{"compound": "H-terminated Ge(110) (one H per surface Ge atom)", "system": "etch step F2(g) → F (on a further Ge) + F (on a further H), with the surface's Ge-Ge and Ge-H parted, which frees HF, with the surface's Ge-Ge formed (the first reaction of F2 near the Ge-Ge back bond of (*Ge)(*GeH)GeF2; once the site has reacted with 1 HF), 1.36 nm² cell", "method": "HSE06-D3(BJ)//r2SCAN+rVV10", "remark": "r2SCAN+rVV10 missed its lab check on barriers; another bond may react more easily; its electronic state is in doubt; the saddle may be that of another motion", "E_a (from the adsorbed state) [eV]": 0.01, "E(TS) − E(separated reactants) [eV]": -0.05, "reverse barrier height [eV]": 5.23, "overall forward barrier (maximum energy rise between any two states in reaction order) [eV]": 0.01}
{"compound": "(2×1) Si(100) with one fluorine atom chemisorbed on each atom of the surface dimers", "system": "etch step (*Si)2(*SiF)SiF + Cl2(g) → (*Si)2SiClF + *SiClF (Cl2 breaking the Si-Si dimer bond), 1.18 nm² cell", "method": "RPBE//r2SCAN+rVV10", "remark": "r2SCAN+rVV10 missed its lab check on barriers; a lower path may exist; for an etchant aimed at that atom, though a free one may go elsewhere", "E_a (from the adsorbed state) [eV]": 0.53, "E(TS) − E(separated reactants) [eV]": 0.71, "overall forward barrier (maximum energy rise between any two states in reaction order) [eV]": 0.71}
{"compound": "hydroxylated α-cristobalite SiO2(101) with 4.9 single silanols per nm²", "system": "reaction O-H* + VO(OiPr)3 → O-V(OH)(OiPr)3* (addition across a double bond), 1.63 nm² cell", "method": "ωB97M-V//r2SCAN+rVV10", "remark": "not checked against measurements", "E_a from the adsorbed state [eV]": 1.30, "apparent activation energy (TS relative to the separated reactants) [eV]": 0.04, "activation energy of the reverse reaction [eV]": 0.47, "max(E_j − E_i) over all states i and later states j of the reaction path [eV]": 1.30}
{"compound": "(0001)-oriented β-Si3N4 with a mixed surface termination of F (6.0 per nm²) and NH (6.0 per nm²)", "system": "ligand transfer F* + Si(CH3)3(NMe2) → NMe2* + SiF(CH3)3, which hands NMe2 to a top Si atom (originally bonded to 3 N and 1 F), 1.50 nm² cell", "method": "HSE06-D3(BJ)//r2SCAN+rVV10", "remark": "r2SCAN+rVV10 missed its lab check on barriers", "E_a from the adsorbed state [eV]": 2.29, "energy of the transition state relative to the isolated reactants [eV]": 1.72, "barrier for the reverse step, starting from the adsorbed products [eV]": 2.40, "E_a,overall (largest rise from any state to a later one, incl. desorption) [eV]": 2.29}